Simulation summary

## Si(110) covered with hydrogen except at the reacting site, band of the antisymmetric Si-H stretch of SiH2 bonded to Cl and Ge (one mode per cell) at the reacting site after the step SiH2Cl2(g) → SiH2Cl* + Cl* (at two bonded surface atoms (bare Ge and bare Ge)), 1.3 nm² surface cell
r2SCAN+rVV10 results
remark: not checked against measurements; this method's intensities are noisy on Si and Ge, and weak ones by twofold or more; the product may have lower forms
integrated IR absorption intensity per cell, polarised along the surface normal: 0.0 km/mol

## an O vacancy in amorphous In-Ga-Zn oxide (In:Ga:Zn = 4:1:1), 174-atom sample no. 5
HSE06 (relaxed in HSE06) results
remark: a learned potential made the glass; not checked against measurements; the RPA puts such levels lower in energy; corrected for the glass's own relaxation
depth of the thermodynamic transition level ε(+2/0) below the CBM, using the most stable site for each charge: -0.47 eV

## zincblende GeSi, gadolinium substituting for germanium
HSE06 results
remark: not converged with the cell's size; a charge may not be stable; not checked against measurements
free-to-bound emission linewidth at 300 K (electron capture in charge state 0): 0.28 eV

## gaseous CF3OCF3, name: bis(trifluoromethyl) ether
binary-encounter-Bethe (BEB) theory on Hartree-Fock orbitals with an ωB97M-V threshold results
remark: not checked against measurements
electron energy at the peak of the ionisation cross section: 130 eV

## interstitial H in non-crystalline In-Ga oxide of metal ratio In:Ga = 1:5, E_F = E_CBM, μ = ½E(H2)
HISS results
remark: a learned potential made the glass; not checked against measurements; some of its traps are shallow in r2SCAN, and may ionise in a larger cell
site-to-site standard deviation of the formation energy in charge state -1: 0.34 eV

## pristine W(110), reaction MoCl5 → MoCl4* + Cl* at a full inhibitor layer of 1,2-ethanedithiol (bound by ethanedithiol → C2H4* + 2 S* + H2; 2.0 per nm²), 1.48 nm² supercell, gas pressure 10 Pa
transition-state theory on rev-vdW-DF2//r2SCAN+rVV10 results
remark: not checked against measurements; from a constrained structure, not a true saddle; the inhibitors move aside, over an unknown barrier; with estimated vibrations
log10 of the rate constant of the reverse reaction in s⁻¹ at 400 °C: 6.5
log10 of the reactive sticking probability at 400 °C: -0.3

## β-Si3N4(0001) surface with OH and NH densities of 6.0 and 6.0 nm⁻², respectively, reaction N-H* + Hf(NO3)4 → N-Hf(NO3)3* + HNO3, surface cell area 1.50 nm²
r2SCAN+rVV10 results
remark: not checked against measurements; other bonds change too; the slab has a lower form
reaction energy before product desorption, relative to the separated reactants: -0.10 eV
ΔE_rxn (separated reactants → separated products): 0.53 eV
E_des of the gaseous product: 0.63 eV

## gas-phase addition pathway from CrO2Cl2 + CH3OH to CrO(CH3O)(OH)Cl2
PBE0-D3(BJ)//ωB97X-D3(BJ) results
remark: not checked against measurements
activation enthalpy ΔH‡ at 298 K for the singlet pathway from isolated reactants: 118.0 kJ mol⁻¹

## reaction Mo(PhMe)2(g) + 22 (CH3)2NNH2(g) → Mo(s) + 22 HN(CH3)2(g) + 14 HCN(g) + 8 NH3(g)
CCSD(T) with measured sublimation enthalpies results
ΔH_rxn(298 K): -10.29 eV

## Ge3≡Ge• dangling bond near the Al2O3/Ge(001) interface, 0.3 Å into the Ge from interface 1, the upper (001) face of Ge against Al2O3, Fermi level at the VBM of Ge, against H2 molecules
HSE06 results
remark: one site in one model; includes a wider rearrangement of the stack; not checked against measurements
defect formation energy with the hydrogen-passivated site as the starting structure, charge +1: -1.01 eV

## clean (10-10) surface of GaN, surface Ga atom (bonded to 3 N, and to N of the adsorbate; 0.1 Å below the adsorbate-free surface's top heavy atom) beside reacted SiMe3(NMe2) (split into C4H12NSi (on Ga and N) and CH3 (on Ga)), areal coverage of 1.01 per square nanometer
r2SCAN+rVV10 results
remark: other products may be lower
length of the shortest gallium–nitrogen bond: 1.84 Å
max. Ga-N bond distance: 1.93 Å
d(Ga–N_ads): 2.07 Å

## bare Pt(111), reaction HfCpCl3 → Hf(C5H5)Cl2* + Cl* (HfCpCl3 = trichloro(cyclopentadienyl)hafnium), 1.07 nm² cell
r2SCAN+rVV10 results
remark: not checked against measurements; its electronic state is in doubt
reaction energy before product desorption, relative to the separated reactants: -2.12 eV

## polar o-phase (Pca21) HfO2 (101) film with 8 layers of metal ions and vacuum on both sides, polar along c, each face carrying 1 HF per 36 Å² surface cell
one-shot HSE06 on r2SCAN+rVV10 orbitals and geometries results
remark: this method missed its lab check; sensitive to the arrangement of H; the k-mesh can miss a band edge
ionization energy from the bulk VBM at the positive polar surface: 7.35 eV
ionisation potential from the bulk valence band maximum at the negatively polarised face: 9.96 eV

## amorphous In-Ga-Zn oxide (In:Ga:Zn = 10:1:1), O atom (bonded to 3 In and 1 Ga; 2.97 Å from the defect) at an O vacancy (charge 0; the missing O was bonded to 4 In; nearest metals In at 1.7 Å, In at 2.3 Å, In at 2.6 Å, In at 2.7 Å and Ga at 3.4 Å)
LAK on r2SCAN geometries results
remark: such values missed their lab check; a learned potential made the glass; it may ionize in a larger cell
oxygen-17 quadrupolar coupling C_Q: 1.09 MHz

## rutile SnO2 in P42/mnm, Si on Sn's site, charge +1, spin 1/2, about C2v symmetry, nucleus: Sn with 6 O at 2.05 to 2.14 Å, 4.13 Å from the atom with the most spin, mean of 4 alike
HSE06 results
net spin within the atom's Voronoi cell: 0.000 electrons

## decomposition of adsorbed CH3C to adsorbed CH3 and adsorbed atomic carbon on Al/Rh-terminated RhAl(110)
rev-vdW-DF2 results
remark: not checked against measurements
reaction energy for separately adsorbed reactants and products: 1.19 eV

## C interstitial at SiO2/4H-SiC interfaces on the two polar faces, 0.7 Å into the 4H-SiC from interface 2, the C face, (000-1), of 4H-SiC against SiO2, bonded to 1 C + 3 Si at charge +2, bonded to 1 C + 1 H + 2 Si at charge -2
HSE06 results
remark: one site in one model; this method missed its lab check; includes rebonding
vertical transition level for charge +1 to 0 above the VBM of 4H-SiC: 2.88 eV
energy gained by relaxing the defect in charge state 0 from the geometry of charge state +1: 1.70 eV
ΔQ between the relaxed geometries of charge states +1 and 0: 5.2 amu^½ Å

## Pca2₁ Hf0.5Zr0.5O2 with 12.5% Al on cation sites, compensated by vacancies on 3.12% of O sites, (001) film, ε_xx = ε_yy = 0%, single SQS cell (Hf14Zr14Al4O62)
r2SCAN+rVV10 results
remark: a more distorted form of the stress-free polar phase is lower
ECN of O: 3.1
mean bond distance of O to its bonded neighbours: 2.088 Å

## aqueous conversion of [Ni(C2H3O3)(H2O)4]⁺ (octahedral, triplet, ligand bound by 1 alcohol OH and 1 carboxyl O, protonated at coordinated alcohol O) to [Ni(C2H3O3)(H2O)5]⁺ (octahedral, triplet, ligand bound by 1 carboxyl O, protonated at alcohol O), balanced by liquid water; ligand, in any protonation state: glycolate
PBE0-D3(BJ)/SMD//B3LYP-D4 with no outer waters results
remark: not checked against measurements
ΔG⦵ at 25 °C: -0.8 kJ mol⁻¹

## wurtzite AlN with Ti replacing Al at the 180° domain wall on (11-20), one defect of charge +1 per 107 Å² of armchair inversion boundary
r2SCAN+rVV10 results
shortest bond distance around Ti at the energetically preferred domain-wall site: 1.89 Å
Ti Bader charge at the energetically favoured wall site: 2.05 e
d_min(Ti) in the preferred domain: 1.91 Å
Bader partial charge of the titanium atom in its preferred domain: 2.05 e

## amorphous mixed oxide of indium, gallium and zinc in the atomic proportions 2:1:1, O atom (bonded to 1 In, 1 Ga and 2 Zn; 3.27 Å from the defect) at an O vacancy holding one H (charge +1; as H on metal; the missing O was bonded to 1 In, 1 Ga and 1 Zn; nearest metals Ga at 1.8 Å, In at 2.3 Å, Zn at 2.6 Å, Ga at 3.3 Å and Zn at 3.5 Å)
LAK on r2SCAN geometries results
remark: such values missed their lab check; a learned potential made the glass
oxygen-17 quadrupolar coupling C_Q: 3.41 MHz

## wurtzite AlN, calcium at the aluminum position (CaAl), charge state -1
r²SCAN results
average Bader charge of 4 N atoms 2.2 Å from the defect center: -2.31 e
Bader atomic charge at a single N site (distance to defect centre: 3.0 Å): -2.40 e
average Bader charge of 3 Al atoms 3.1 Å from the defect center: 2.40 e
average Bader charge of 9 Al atoms 3.2 Å from the defect center: 2.40 e

## wz-AlN with a cation-site B concentration of 4.17%, (0001) film, +2% epitaxial strain, one Al46B2N48 SQS supercell, single-domain state
GGA-PBEsol results
remark: not checked against measurements
elastic stiffness constant C11: 349 GPa
elastic stiffness constant C12: 110 GPa
elastic stiffness constant C13: 107 GPa
elastic stiffness constant C33: 304 GPa
elastic stiffness constant C44: 120 GPa

## Au single atom + V_Te(top) + V_Te(bottom), same column, in free-standing 1H-MoTe2 monolayer, at the preferred binding site
r2SCAN+rVV10 results
distance of the atom from the monolayer mid-plane: 0.71 Å
electrons lost by Au according to Bader charge analysis: -0.54 e
Au magnetic moment (Hirshfeld): 0.02 Bohr magnetons
net spin moment: 1 Bohr magnetons
shortest Au–Mo distance d_min: 2.69 Å

## breakdown of CHCHCCHCH already adsorbed on Al-terminated θ-CuAl2(001) into co-products CHCHC* and C2H2*
harmonic transition-state theory on r2SCAN+rVV10//rev-vdW-DF2 results
remark: the same calculation in rev-vdW-DF2 missed its lab check on barriers; a much lower path may exist
log10(k_1/s⁻¹), forward step, T = 200 °C: -1.6
log10(k_1/s⁻¹), forward step, T = 300 °C: 0.9
log10(k_1/s⁻¹), forward step, T = 400 °C: 2.7
log10 of the reverse rate constant in s⁻¹ at 300 °C, per site at unit coverages: 6.7

## cyclo[C(CH2CH3)(SiH)CHCHCHCH] adsorbed on Ni-terminated δ-Ni2Si(100) (axes b < a < c)
rev-vdW-DF2 results
shortest Si–Ni bond length between adsorbate and surface: 2.28 Å
shortest Si(adsorbate)–Si(surface) bond length: 2.61 Å
shortest H–Ni bond length between adsorbate and surface: 1.57 Å
shortest C–Ni bond length between adsorbate and surface: 2.09 Å
max. C-C bond length (adsorbate): 1.56 Å
intra-adsorbate C–Si bond length: 1.97 Å

## amorphous In-Ga-Zn oxide (In:Ga:Zn = 5:1:6), O atom (bonded to 2 In and 1 Zn; 3.90 Å from the defect) at interstitial H (charge +1; as a hydroxyl; nearest metals Zn at 2.4 Å, Zn at 2.4 Å, In at 2.5 Å, Zn at 2.8 Å and In at 2.9 Å)
HSE06 on r2SCAN geometries results
remark: such values missed their lab check; a learned potential made the glass
oxygen-17 quadrupolar coupling C_Q: 4.59 MHz

## TS for inward diffusion of H at Ir(100), 1.7 H atoms per nm², between the lowest-energy surface and subsurface (depth ≤ 2.15 Å) sites
rev-vdW-DF2 results
remark: the real surface reconstructs, unlike this one
maximum atomic displacement d_max in the host: 0.36 Å
host deformation energy: 0.69 eV

## pair of neutral Mn and Mo atoms in vacuum, lowest potential curve found, separated-atom asymptote set to zero
scalar-relativistic CCSD(T) results
remark: not checked against measurements
interatomic potential energy U(r) at r = 0.7 Å: 527.6 eV
interatomic potential energy U(r) at r = 0.8 Å: 290.6 eV
interatomic potential energy U(r) at r = 0.9 Å: 165.0 eV
interatomic potential energy U(r) at r = 1 Å: 95.69 eV
interatomic potential energy U(r) at r = 1.1 Å: 55.62 eV
interatomic potential energy U(r) at r = 1.2 Å: 31.71 eV

## bare, distorted (100) surface of cubic TaN, surface Ta atom (bonded to 5 N, and to O of the adsorbate; 0.7 Å below the adsorbate-free surface's top heavy atom; one of 2 alike) beside intact adsorbed Mo(CO)6, areal coverage of 0.65 per square nanometer
r2SCAN ΔSCF on r2SCAN+rVV10 geometries results
remark: its lab check passed, but had no case like this; the thin slab distorts; the surface is metastable, as it has a lower form; the slab is probably too thin, so it may be 0.4 eV off; its calibration, in a metal, may not carry over
E_B(Ta 4f7/2) (E_F = 0, calibrated to one experimental line): 24.11 eV

## gas-phase dissociation Sn(nBu)Cl2⁻ → Sn(nBu)Cl⁻ + Cl
ωB97M-V//ωB97X-D3(BJ) results
remark: not checked against measurements
energy of dissociation at 0 K: 4.45 eV

## amorphous InGaZnO4 of low density (5.24 g/cm³), In atom (with a share of the trapped electrons; neighbours O at 2.11, 2.15 and 2.17 Å; nearest metal Ga at 2.61 Å; 3.44 Å from the defect) at an O vacancy holding one H (charge -1; as H on metal; the missing O was bonded to 2 Ga and 1 Zn; nearest metals Ga at 1.7 Å, Ga at 1.8 Å, Zn at 3.1 Å, Zn at 3.3 Å and In at 3.4 Å)
HSE06 ΔSCF on r2SCAN geometries results
remark: not checked against measurements; a learned potential made the glass; metals trap two of the electrons, and in HSE06 such forms are almost never as stable as charge +1; without the cell's charged background, about 0.2 eV higher per unit of positive charge
In 3d core-level binding energy shift relative to the In average in the defect-free film: -0.07 eV